Calculated properties

Crystal, Space group, Case, Theory, Result
LiY2Ag, P4/mmm, -, r²SCAN, DOS within ~0.2 eV of E_F 0.712 states/eV per atom; mean Fermi speed 4.069 10⁵ m/s
CaYZn2Ge2, P-3m1, -, GGA-PBEsol, DOS within ~0.2 eV of E_F 0.381 states/eV per atom; G_H 45.75 GPa; VRH-averaged elastic modulus E 111.9 GPa; single-crystal elastic constant C11 168.7 GPa; single-crystal elastic constant C12 39.74 GPa; single-crystal elastic constant C13 41.13 GPa
SnHgBe2Te4, P3m1, -, GGA-PBEsol, DOS within ~0.2 eV of E_F 0.312 states/eV per atom
Nb3Ru2Mo2, R-3m, -, optB86b-vdW, DOS within ~0.2 eV of E_F 0.979 states/eV per atom
PtV2S4Se2, C2/m, on the lattice of PtNb2S4Se2, r2SCAN+D3(BJ), DOS within ~0.2 eV of E_F 0.200 states/eV per atom
Nb6VAl, Pm-3, -, GGA-PBEsol, DOS within ~0.2 eV of E_F 1.039 states/eV per atom; G_H 70.42 GPa; VRH-averaged elastic modulus E 186.8 GPa; single-crystal elastic constant C11 291.6 GPa; single-crystal elastic constant C12 123.7 GPa; single-crystal elastic constant C44 62.62 GPa
YRhBC, P4/nmm, -, SOGGA11, DOS within ~0.2 eV of E_F 0.419 states/eV per atom
Sc2ZrZnN, P4/mmm, -, N12, DOS within ~0.2 eV of E_F 0.406 states/eV per atom